Computed values

crystal & space group & system & method & remark & result \\
\hline
3C-SiC & F-43m & +1.5% biaxial strain in the (001) plane, other dimensions held & MACE-MPA-0 (machine-learned potential) & - & strain energy 7.196 meV per atom; average in-plane stress (tensile positive) 7.097 GPa \\
ordered In$_{0.5}$Al$_{0.5}$P & #156 & - & GGA-PBE & - & bulk modulus K 70 GPa \\
Al2PAs & P3m1 & - & GGA-PBE & without LO-TO splitting & highest-frequency Γ mode without LO–TO splitting 404 cm^-1 \\
In$_{3}$GaSe$_{2}$S$_{2}$ & #156 & - & HSE & - & calculated smallest valence-to-conduction band gap at the same k-point 1.330 eV \\